DFT results

With r²SCAN+rVV10, we obtain for a neutral selenium-on-tellurium antisite (site 2 of 4) in ordered Sn0.2Ge0.8Se0.2Te0.8 (Cm) (30-atom cell, μi = μi(pure element)) (remark: doubtful: it includes the strain energy of another functional's geometry) an E_form of -0.07 eV. Calculations on a neutral carbon interstitial defect in ordered Al0.75In0.25 (I4/mmm) (36-atom simulation cell, In-rich chemical potentials) with DFT (PBEsol) yield an E_form of 0.99 eV. Calculations on a neutral In-on-Al antisite (site 1 of 2) in In2GaAl2N5 (R3m) (30-atom cell, from the pure elements) with r²SCAN+D3(BJ) (remark: doubtful: it includes the strain energy of another functional's geometry) yield an E_form of 2.71 eV. With DFT (PBE), we obtain for the neutral yttrium vacancy in YB4 (P4/mbm) (40-atom simulation cell, Y-rich chemical potentials) an E_form of 4.49 eV. Calculations on the neutral nickel vacancy (next to 4 Mn, 6 Ni and 2 Pt) in Mn2PtNi5 (P4/mmm) (32-atom cell, μi = μi(pure element)) with DFT (PBEsol) yield an E_form of 1.96 eV. With DFT (PBE), we obtain for a neutral S vacancy in wurtzite ZnS (P63mc) (36-atom cell, Zn-rich) an E_form of 1.96 eV. Calculations on the neutral iron vacancy in LaFeSi (P4/nmm) (24-atom cell, μi = μi(pure element)) with DFT-LDA (remark: doubtful: it includes the strain energy of another functional's geometry) yield an E_form of 1.74 eV. Calculations on the neutral copper vacancy (site 2 of 3) in AuCuSn2 (R3) (24-atom cell, μi = μi(pure element)) with revPBE (remark: doubtful: it includes the strain energy of another functional's geometry) yield an E_form of 0.21 eV. Calculations on the neutral silicon vacancy in TiSi2O6 (C222) (36-atom cell, μi = μi(pure element)) with DFT (PBE) (remark: doubtful) yield an E_form of 13.26 eV. Calculations on the neutral selenium vacancy in NaCuSe (Cmme) (+0.8% biaxial (110) strain, 24-atom supercell, elemental reference states) with PET-MAD-S 1.6+D3(BJ) (machine-learned potential) yield an E_form of 3.28 eV. With DFT (PBE), we obtain for a neutral boron-on-gallium antisite in calcite-type GaBO3 (R-3c) (40-atom cell, μi = μi(pure element)) an E_form of 1.30 eV. With PW91, we obtain for a neutral Si-on-Ge antisite in SiGe (Pmma) (32-atom cell, Ge-rich) (remark: doubtful: it includes the strain energy of another functional's geometry) an E_form of -0.08 eV.